Simulation summary

Formula  Case  Method  net magnetization [μ_B/atom]
Zr₂NiZn₃  (101̄0) surface slab, approximately 9 Å thick, indexed in the ordered unit cell, with Li on the outermost Zn sites  GGA-PBEsol  0.20